Within ωB97M-V/SMD//B3LYP-D4, the wet-etch step in which aqueous F⁻ breaks the Ti-O bond of the TiO2 cluster model Ti(OH)3-OTi(OH)3 (3 additional explicit waters, etchant concentration 1 mol/L, via initial coordination of the entering group to the metal) (remark: this method missed its lab check; the metal has fewer neighbors than in many solids, so may react far more easily than its film; the metal may hold too few waters; ωB97M-V's barriers on metals are below measured ones; forms with a further bridge, which can be much lower, were left out) is found to have a Gibbs energy of activation at 25 °C taken as the largest increase from the reactants or any preceding minimum of 43.8 kJ/mol and a per-bond log10 TST rate (rate in s⁻¹) for 1 M etchant at T = 25 °C of 5.1.

thermal ALD of Ir on Ir(211) from IrF6, then Si2H6 (doses: 10 Pa for 2 s then 100 Pa for 10 s, with 5 s purges) was studied in a mean-field microkinetic model on rev-vdW-DF2 (worse than guessing on published processes) (remark: this model missed its lab check; every site acts as a step edge in the model; some by-products' volatility is assumed; rests on which adsorbates are assumed to crowd each other; the precursor may go on decomposing, so the real window may end far lower; the film may be impure; by-products leave only because the model's crowding weakens their binding), where its lowest deposition temperature within the ALD window, scanned from 50 to 400 °C equals 50 °C and its upper bound of the ALD temperature window, 50–400 °C scan equals 175 °C.

Within harmonic transition-state theory on optB88-vdW//rev-vdW-DF2, the reaction cyclo[C(CH2CH3)CH2CH2CHCH]* → EtCpH* + H* on Ni-terminated δ-Ni2Si(100) (axes b < a < c) (EtCpH: 1-ethylcyclopentadiene) (remark: the same calculation in rev-vdW-DF2 missed its lab check on barriers) is found to have a log10(k_1/s⁻¹), forward step, T = 200 °C of 10.3, a log10(k_1/s⁻¹), forward step, T = 300 °C of 10.7, a log10(k_1/s⁻¹), forward step, T = 400 °C of 11.0 and a 300 °C reverse rate constant per site at unit coverages, log10(k/s⁻¹) of 8.1.

A surface Co atom (bonded to 9 Co, and to N of the adsorbate; 0.2 Å above the adsorbate-free surface's top heavy atom; one of 2 alike) beside the adsorbed product of the step SiMe3* → SiMe2* + Me* (earlier: SiMe3(NMe2) dissociates at its bond to NMe2) on clean Co(0001) surface (adsorbed at a surface density of 1.19 × 10¹⁴ per cm²) was studied in PBEsol ΔSCF on r2SCAN+rVV10 geometries (remark: its lab check passed, but had no case like this; its calibration, in a metal, may not carry over; the product may have lower forms; about the mean of a spin-split line), where its E_B(Co 2p3/2) (E_F = 0, calibrated to one experimental line) equals 778.24 eV.